* AgCrHfSe4 (Imma): DFT-r2SCAN log moment slope with log volume 0.53, hydrostatic bulk modulus 68.8 GPa
* Cs2H2Pd (I4/mmm): r2SCAN+rVV10 volume 25.8 Å³ per atom
* AcCaRhZn (Amm2): DFT-r2SCAN absorption of a small sphere in water (400 to 700 nm) 19 μm²/μm³, absorption of a small sphere in water (700 to 1350 nm) 6.1 μm²/μm³
* InTiZr3 (Cmcm): DFT-r2SCAN interband ε2 (3 eV) 14, interband ε2 (5 eV) 8.3
* CaCr4C4 (I4/m): DFT-r2SCAN states at the Fermi level per eV per atom of its element (Ca 3d) 0.12, states at the Fermi level per eV per atom of its element (Cr 3d) 0.69, states at the Fermi level per eV per atom of its element (C 2p) 0.043
* C24H44N2O4 (P-1): r2SCAN+rVV10 field gradient Vzz (N) -9.15 ×10²¹ V/m², field gradient's asymmetry (N) 0.46, quadrupole coupling size (N) 4.52 MHz, highest NQR line (N) 3.91 MHz
* Au4Ba2Ga3Ge (P-4m2): DFT-r2SCAN states at the Fermi level per eV per atom of its element (Ba 5d) 0.67, states at the Fermi level per eV per atom of its element (Au 5d) 0.12, states at the Fermi level per eV per atom of its element (Ga 4s) 0.075, states at the Fermi level per eV per atom of its element (Ga 4p) 0.82, states at the Fermi level per eV per atom of its element (Ge 4s) 0.045, states at the Fermi level per eV per atom of its element (Ge 4p) 0.48
* Rb2S4SrZn2 (C2/m): DFT-HSE06 calculated least direct gap 3.34 eV, calculated band gap with spin-orbit coupling 3.29 eV
* MgGeWO6 (P-31c): DFT-r2SCAN mean electron effective mass 0.86 electron masses
* CoLaNiP2 (I-4m2): DFT-r2SCAN mean Bader charge (La) 1.55 e, mean Bader charge (Co) 0.19 e, mean Bader charge (Ni) 0.06 e, mean Bader charge (P) -0.90 e
* Co2Te2Y5 (Cmcm): r2SCAN+rVV10 states at the Fermi level per eV per atom of its element (Y 4d) 0.80, states at the Fermi level per eV per atom of its element (Co 3d) 0.49, states at the Fermi level per eV per atom of its element (Te 5s) 0.009, states at the Fermi level per eV per atom of its element (Te 5p) 0.075
* CmSeCl (Pnma): DFT-HSE06 calculated least direct gap 2.21 eV, calculated band gap with spin-orbit coupling 2.09 eV